Calculated properties

formula & space group & system & theory & remark & result \\
\hline
AlNaCs$_2$BrF$_5$ & I4mm & - & r2SCAN meta-GGA & - & mean electron mass 0.50 m_e \\
NaSbTe$_2$ & R$\bar{3}$m & - & PET-OMat-S (machine-learned potential) & - & energy of formation -0.46 eV/atom \\
PdAuNiSn & P3m1 & - & MACE-MPA-0 (machine-learned potential) & - & shear modulus (Hill average) 15.56 GPa; Young's modulus (Hill average) 44.13 GPa; elastic constant C11 104.3 GPa; elastic constant C12 87.27 GPa; elastic constant C13 66.22 GPa; elastic constant C33 167.5 GPa \\
HgLi$_2$S$_2$ & I4/mmm & - & BEEF-vdW & - & theoretical smallest direct gap 1.100 eV \\
InPt$_5$ & P$\bar{6}$2m & - & r²SCAN-L & - & density of states within about 0.2 eV of the Fermi level 1.090 states/eV per atom \\
AlGa$_5$Sb$_6$ & P3m1 & - & DFT (PBEsol) & - & lowest optical phonon at the zone centre (negative if imaginary) 27.94 cm⁻¹; mean lattice thermal conductivity at 300 K 21.34 W/(m K); lattice thermal conductivity across the c axis at 300 K 23.38 W/(m K); mean lattice thermal conductivity at 300 K with a single isotope of each element 21.75 W/(m K) \\
Mg$_4$BeSe$_5$ & I$\bar{4}$ & at the lattice parameters of BeCd$_4$Se$_5$ & DFT (PBEsol) & without LO-TO splitting & top optical phonon 416 cm-1 \\
CdKSbCl$_6$ & P312 & - & DFT (PBEsol) & - & energy of formation -1.25 eV/atom \\